Calculated properties

compound	symmetry	theory	volume per atom [A^3/atom]
KTl4Se2I	I4/mcm, #140	r2SCAN+rVV10	31.7